{"formula": "trigonal MgB₂I₈", "sg": "P3̄m1", "xc": "PBE+D3(BJ)", "E_form [eV per atom]": -0.39}